Simulation summary

formula, case, theory, remark, result
Mo(110) with half a monolayer of O adsorbed at three-fold hollows in a (2×1) pattern, "reacted (benzene)(1,3-cyclohexadiene)ruthenium (split into C6H8Ru (on Mo and O) and C6H6 (with no bond to the surface)), coverage 0.89 per nm²", r²SCAN on r²SCAN+rVV10 geometries, other products may be lower, Φ_(surface+adsorbate) 4.03 eV
monoclinic (P21/c) ZrO2 with Se on 1.56% of the anion sites, "stress-free, Zr32O63Se cell", r²SCAN+rVV10, -, "mean strain-clamped static permittivity, electronic plus ionic 20.8; ε_min^S (static, smallest principal value) 17.0; intermediate principal value of the clamped static dielectric tensor 21.7; largest eigenvalue of the static dielectric tensor at fixed strain 23.8"